Computed values

| compound | symmetry | system | functional | result |
|---|---|---|---|---|
| Bi2OS2 | No. 129 | temperature: 300, carriers: electrons, doping: 19 | AMSET in r2SCAN with spin-orbit coupling | Seebeck coefficient with 10¹⁹ electrons per cm³ at 300 K by AMSET -249 μV/K |
| In8Ga3AlAs12 | No. 82 | temperature: 300, bands: hse06, carriers: electrons, doping: 19 | AMSET (r2SCAN's bands fitted to HSE06's, with spin-orbit coupling) | Seebeck coefficient with 10¹⁹ electrons per cm³ at 300 K by AMSET -44 μV/K; peak power factor with electrons at 300 K by AMSET 11.8 μW/(cm K²); peak power factor with electrons at 300 K by AMSET along the best axis 12.0 μW/(cm K²); ratio of the best axis's peak power factor with electrons at 300 K by AMSET to the worst axis's at that doping 1.0; peak figure of merit with electrons at 300 K for an assumed lattice 0.27 |